{"compound": "AgLiS", "space_group": "#216", "method": "HSE06", "calculated band gap [eV]": 1.58}
{"compound": "Cd3SSe2", "space_group": "#36", "method": "HSE06@PBE", "calculated band gap [eV]": 1.60}